Simulation summary

NiAl5 (space group C2/m) by DFT-HSE06 -> heat of formation -0.14 eV atom⁻¹
Cd3HgS2Se2 (space group R3m) by Stillinger-Weber (force field) -> lowest zone-center optical phonon frequency (negative if imaginary) 46.41 cm-1
PdNiAuIn (space group Pmmm), -3% isotropic strain within the (001) plane by DFT-PBEsol -> lowest zone-center optical phonon frequency (negative if imaginary) 90.86 cm-1
AgZn2AlSe4 (space group I-42m) by optB86b-vdW -> heat of formation -0.63 eV atom⁻¹
Cu2ZnSnO4 (space group C2/m) by DFT (LDA) (remark: doubtful: it includes the strain energy of another functional's geometry) -> heat of formation -1.38 eV atom⁻¹
MoSi5C6 (space group P3m1) by PBEsol+DMFT -> largest screened d-shell local moment in the paramagnetic phase 0.157 Bohr magnetons, largest instantaneous d-shell magnetic moment 1.751 Bohr magnetons, mass enhancement factor 1.127
TaW3 (space group Immm), +1% isotropic strain within the (001) plane by mBEEF -> calculated band gap 0.00 eV
Cd4HgSSe4 (space group R3m) by WC -> calculated band gap 0.00 eV
Ni2GeSb (space group P-6m2) by DFT-PBEsol (remark: without LO-TO splitting) -> highest-frequency Γ mode without LO–TO splitting 304 cm-1
calcium indate (space group Fd-3m) by DFT-PBEsol (remark: without LO-TO splitting) -> highest-frequency Γ mode without LO–TO splitting 581 cm-1
CoAg5 (space group P4/mmm) by DFT-PBEsol -> mean atomic volume 15.7 A^3/atom
Na3Ba2CaP2Bi (space group Amm2) by PET-MAD-S 1.6 (machine-learned potential) (remark: without LO-TO splitting) -> highest-frequency Γ mode without LO–TO splitting 223 cm-1
Cu3Ni3Sn2 (space group Fmmm) by PET-OMat-S (machine-learned potential) (remark: doubtful: the cell and its end members may not have kept one structure) -> energy relative to the composition-weighted average of Ni3Sn and Cu3Sn in their Pm-3m forms -5.264 meV per atom
WCoPt (space group Imm2) by optB88-vdW -> mean atomic volume 13.9 A^3/atom
AgCu5 (space group P4/mmm), ε_[110] = -0.75%, uniaxial by DFT-HSE06 -> lowest zone-center optical phonon frequency (negative if imaginary) 71.08 cm-1
ScAlGa (space group I4/mmm) by DFT (LDA) -> mean atomic volume 17.3 A^3/atom